First-principles data

According to r2SCAN+rVV10 with HSE06 band edges, cubic La2O3 (110)/cubic Ge (110) has a barrier height for holes going from La2O3 to Ge of -3.05 eV and a barrier height for electrons going from Ge to La2O3 of 1.19 eV. According to r2SCAN+rVV10, hexagonal SrCuAs (0001)/corundum-type Mg4Nb2O9 (0001) has a work of separation of 1.47 J m-2, a shortest distance across the interface of 2.44 Å and a dipole potential step across the interface of -0.739 eV.